First-principles data

α-cristobalite SiO₂(101) surface with a coverage of 4.9 Cl/nm², etch step (*O)3SiCl + HF(g) + NH3(g) → (*O)3SiF + HCl(g) + NH3(g) (HF replacing Cl, with NH3 as the proton's relay), 1.63 nm² cell by HSE06-D3(BJ)//r²SCAN+rVV10 with a ωB97M-V cluster correction (remark: not checked against measurements) → co-adsorption energy of both molecules before reaction (negative if bound) -0.88 eV, reaction energy (from the separated reactants to the separated products) -0.49 eV